{"compound": "MoPd12Sn3", "space_group": "P4/mmm", "system": "Pb substituting for Sn (site 1 of 2), 1 in 6", "method": "r2SCAN+rVV10", "mean density of states in a window of roughly ±0.4 eV centred on E_F [states/eV per atom]": 0.414, "spin polarization ratio near the Fermi energy [%]": 28.78, "M_tot per cell [Bohr magnetons]": 2.451, "largest local magnetic moment (spin contribution) [Bohr magnetons]": 1.121}
{"compound": "TiPt3NiSi3", "space_group": "Cmm2", "method": "HSE06", "mean density of states in a window of roughly ±0.4 eV centred on E_F [states/eV per atom]": 0.350}
{"compound": "SnLa3Sb2", "space_group": "Immm", "system": "neutral Sn vacancy, 30-atom cell", "method": "PBEsol", "mean density of states in a window of roughly ±0.4 eV centred on E_F [states/eV per atom]": 0.543}
{"compound": "SrPdRhGe2", "space_group": "P4/nmm", "system": "neutral Sr vacancy, 30-atom cell", "method": "PBEsol", "mean density of states in a window of roughly ±0.4 eV centred on E_F [states/eV per atom]": 0.458}
{"compound": "Ga4InAu3Ca2", "space_group": "P-4m2", "system": "Cd atom occupying a Ga lattice site (site 1 of 3), 5% Cd", "method": "HSE06", "mean density of states in a window of roughly ±0.4 eV centred on E_F [states/eV per atom]": 0.366}
{"compound": "AgRhMg6", "space_group": "I4/mmm", "method": "LDA", "mean density of states in a window of roughly ±0.4 eV centred on E_F [states/eV per atom]": 0.353}
{"compound": "Sn2InPd8", "space_group": "Immm", "method": "HSEsol", "mean density of states in a window of roughly ±0.4 eV centred on E_F [states/eV per atom]": 0.252}
{"compound": "ZrFe4Si2", "space_group": "P42/mnm", "method": "rVV10", "mean density of states in a window of roughly ±0.4 eV centred on E_F [states/eV per atom]": 0.915, "spin polarization ratio near the Fermi energy [%]": -5.07, "largest local magnetic moment (spin contribution) [Bohr magnetons]": 0.810}
{"compound": "La6AlBi", "space_group": "P4/mmm", "system": "Sn substituting for Al, 1 in 4", "method": "HSE06", "mean density of states in a window of roughly ±0.4 eV centred on E_F [states/eV per atom]": 1.014}
{"compound": "NiIrFeNb", "space_group": "Pmmm", "system": "Pt atom occupying a Ni lattice site, 1 in 8", "method": "r2SCAN+rVV10", "mean density of states in a window of roughly ±0.4 eV centred on E_F [states/eV per atom]": 0.473, "spin polarization ratio near the Fermi energy [%]": -40.89, "M_tot per cell [Bohr magnetons]": 14.79, "largest local magnetic moment (spin contribution) [Bohr magnetons]": 2.565}
{"compound": "Mn3Hf2Ge", "space_group": "R-3m", "method": "PBEsol", "mean density of states in a window of roughly ±0.4 eV centred on E_F [states/eV per atom]": 1.108, "spin polarization ratio near the Fermi energy [%]": 29.82, "largest local magnetic moment (spin contribution) [Bohr magnetons]": 0.461}
{"compound": "In2Cu", "space_group": "I41/acd", "system": "neutral In vacancy (11-fold site), 24-atom cell", "method": "PBEsol", "mean density of states in a window of roughly ±0.4 eV centred on E_F [states/eV per atom]": 0.339}